B3LYP gives CN (No. 58) (+1% uniaxial strain along [010]) a calculated min. direct gap of 6.489 eV, a strain energy of 0.923 meV/atom and a uniaxial stress σ (positive in tension) of 4.745 GPa.